Calculated properties

At the r²SCAN+rVV10 level, an AlB2-type hafnium diboride(0001) slab (P6/mmm, #191) shows a surface energy σ of 4.5 J/m². According to r²SCAN+rVV10, a BaGaSiH(112̄0) slab (P3m1, #156) has an E_vac − E_VBM of 3.6 eV. According to HSE06, Na₇Lu₈CuS₁₆ (Cm, #8) has a formation energy from the elements of -1.9 eV atom⁻¹. At the r²SCAN+rVV10 level, a CeRhSi₂(010) slab (Cmcm, #63) (another cut) shows a surface energy σ of 2.1 J/m².